Boltzmann transport at a constant relaxation time (r2SCAN's bands fitted to HSE06's, with spin-orbit coupling) gives CaAl2Si2-type Cd2BaAs2 (temperature: 300, bands: hse06, doping: 19) a Seebeck coefficient with 10¹⁹ electrons per cm³ at 300 K from the bands alone of -159 μV/K, a conductivity mass with 10¹⁹ electrons per cm³ at 300 K of 0.13 mₑ, a complexity factor with 10¹⁹ electrons per cm³ at 300 K of 3.7, a peak power factor with electrons at 300 K for 10 fs of 5.9 μW/(cm K²), a peak power factor with electrons at 300 K for 10 fs along the best axis of 9.1 μW/(cm K²) and a ratio of the best axis's peak power factor with electrons at 300 K to the worst axis's at that doping of 234.7.
Boltzmann transport at a constant relaxation time (r2SCAN's bands fitted to HSE06's, with spin-orbit coupling) predicts that SrZrN2 (space group R-3m) (temperature: 300, bands: hse06, doping: 19) has a Seebeck coefficient with 10¹⁹ electrons per cm³ at 300 K from the bands alone of -269 μV/K, a conductivity mass with 10¹⁹ electrons per cm³ at 300 K of 0.30 mₑ, a complexity factor with 10¹⁹ electrons per cm³ at 300 K of 4.2, a peak power factor with electrons at 300 K for 10 fs of 9.7 μW/(cm K²), a peak power factor with electrons at 300 K for 10 fs along the best axis of 10.0 μW/(cm K²) and a ratio of the best axis's peak power factor with electrons at 300 K to the worst axis's at that doping of 1.0.